DFT results

[DFT (r2SCAN)] Ge_Ta in a-Ta75Si25, averaged over sites (remark: a learned potential made the glass): Bader charge of Ge = -0.83 e, Bader volume of Ge = 17.6 Å³, magnetic moment of Ge = 0 μB, distance from Ge to its nearest atom = 2.50 Å
[hybrid DFT (HSE06)] alpha-quartz SiO2, defect pair of Zr incorporated on the Si sublattice and an interstitial Li atom (Zr_{Si}–Li_{i}), charge 0, spin 1/2, about C2 symmetry, nucleus: O with 1 Si at 1.59 Å and 1 Zr at 1.95 Å, 1.95 Å from the atom with the most spin, mean of 2 alike: net p spin on the atom (in its PAW sphere) = -0.004 electrons
[HSE06-D3(BJ)//r2SCAN+rVV10] hydroxylated β-Ga2O3(010), with 5.8 terminal OH and 5.8 bridging OH per nm², reaction O-H* + HfCl4 → O-HfCl3* + HCl (first ligand exchange), 1.37 nm² cell (remark: r2SCAN+rVV10 missed its lab check on barriers; a higher saddle may lie on the way; the path ends above the lowest product, and the step's own rise may be far lower): overall barrier (largest rise from any state to a later one, desorption included) = 1.81 eV
[transition-state theory on r2SCAN+rVV10] amorphous Ta2O5 with 4.7 OH per nm², reaction O-TiCl3* + H2O → O-TiCl2(OH)* + HCl (co-reactant's ligand exchange; following O-H* + TiCl4 → O-TiCl3* + HCl; the grafted Ti is bonded to two O and one OH of the surface), 1.27 nm² cell (remark: this method missed its lab check on barriers; a higher saddle may lie on the way; one patch of a glass that a learned potential made; the barrier may be largely the molecule's release from another site; the products lie above the transition state): log10 of the rate constant of crossing the barrier in s⁻¹ (from the adsorbed state, 400 °C) = 4.9
[DFT (r2SCAN)] wurtzite AlN (space group P63mc), K on Al's site, charge -2, atom: N with 3 Al at 1.79 to 1.80 Å and 1 K at 2.37 Å, 2.4 Å from the defect: Bader charge of N (ground state) = -2.31 e, change in the Bader charge of N (from the perfect crystal) = 0.09 e
[RPBE//rev-vdW-DF2] elementary step H2* + F* → HF* + H* on Mo5Si3(110) with Si termination (remark: not checked against measurements): reaction energy (each species adsorbed separately) = 0.44 eV
[r2SCAN+rVV10] polar o-HfO2 co-doped on the cation sublattice with Ba (6.25%) and Ta (12.5%), stress-free, Hf26Ta4Ba2O64 SQS supercell, one configuration: mean Bader charge of Ta = 3.03 e, mean Bader charge of Hf = 2.73 e, mean Bader charge of Ba = 1.53 e, mean Bader charge of O = -1.34 e
[PBEsol (partly with r2SCAN force constants) + T-matrix] diamond (C), interstitial Fe atom (Fe_{i}), charge state -2 (remark: not checked against measurements; from a small supercell, whose images affect the defect strongly): lowest resonant phonon-scattering frequency (sharp or broad, from the scattering phase shifts) = 8.0 THz
[HSE06 on r2SCAN geometries] ZnO (P63mc) with Ge on 2.08% of the Zn sites (8.8×10²⁰ cm⁻³), periodic array of neutral dopants, at the undoped r2SCAN lattice, site symmetry 3m, no spin-orbit coupling (remark: not checked against measurements): Fermi level above the conduction band edge (undoped host with as many electrons in jellium) = 1.507 eV
[hybrid DFT (HSE06)] Si, defect pair of substitutional Al and an interstitial O atom (Al_{Si}–O_{i}), N↑ − N↓ equivalent to 1 μB at q = 0 and 0 μB at q = -1 (remark: one charge is never the lowest (negative U); from an extrapolated curve; such values missed their lab check): relaxation energy (charge 0, from the geometry of charge -1) = 0.18 eV, Huang Rhys factor (charge 0, from the geometry of charge -1) = 8.3
[r2SCAN + transition-state theory] single hydrogen atom at an oxygen vacancy site in amorphous In-Ga-Zn oxide, cation ratio In:Ga:Zn = 5:1:6, averaged over sites (remark: a learned potential made the glass; not checked against measurements; in r2SCAN it would probably ionise first at some sites): log10 of the lowest-barrier hop's rate per second (charge +1, from H on metal to a hydroxyl, at 100 °C) = 0.1
[DFT-LDA] K/Ta co-substituted Sr5Ti4O13 (Ruddlesden-Popper phase, 2 K replacing Sr and 2 Ta replacing Ti in 2 f.u.), lowest-energy configuration located, stress-free, space-group symmetry C2, ideal Ruddlesden-Popper axes with a ≤ b, clamped single domain at 0 K (remark: the same calculation in r2SCAN+rVV10 missed its lab check; functionals disagree over twofold along one direction; the cell is polar, so this may be a frozen ferroelectric's response): mean static permittivity = 110, static permittivity along a = 153, static permittivity along b = 154, static permittivity along c = 23.8
[rev-vdW-DF2] SiH2Br2 adsorbate on a Mo/Si-terminated (110) slab of tetragonal MoSi2 (remark: some starts fell apart, so it may be short-lived): zero-point energy change on adsorption = -0.06 eV, net Bader charge on the adsorbate = -0.69 e, work function change on adsorption (one adsorbate per 1.25 nm²) = 0.20 eV
[HISS] rutile SnO2, Mg incorporated on the Sn sublattice (MgSn), N↑ − N↓ equivalent to 1 μB at q = -1 and 0 μB at q = -2: mass-weighted displacement ΔQ between the charge states (-1/-2) = 3.19 amu^½ Å, largest displacement of an atom between the charge states (-1/-2) = 0.18 Å
[DFT (PBEsol)] a single Mn adatom at a B step (with a triangular microfacet) of Ru(0001) (remark: the same calculation in r2SCAN+rVV10 missed its lab check on metal adatoms): adsorption energy at the step's foot, from the free atom (negative if bound) = -4.496 eV
[RPBE//rev-vdW-DF2] CoCl(ads) on (Co,Si)-terminated CoSi(100) with N(CH3)2(ads) already present at 3.4 nm⁻², in-plane cell area 1.17 nm² (remark: the same calculation in rev-vdW-DF2 missed its lab check on clean surfaces): formation energy (against Co(s), HCl(g) and H2(g)) = -0.68 eV, change in adsorption energy from the clean surface (positive if weaker) = -0.09 eV